Computed values

| Compound | Case | Functional | Remark | Change in spin moment of the ferromagnetic slab upon adsorption [μB per molecule] |
|---|---|---|---|---|
| clean cobalt (0001) surface | ordered monolayer of the phosphonic acid C12H27O3P (R-PO(OH)2 → RPO3H* + ½ H2, R = dodecyl), surface density 4.76 molecules per nm², 1 in each cell | BEEF-vdW on rev-vdW-DF2 geometries | not checked against measurements; uncertain by about 0.2 μB | 0.0 |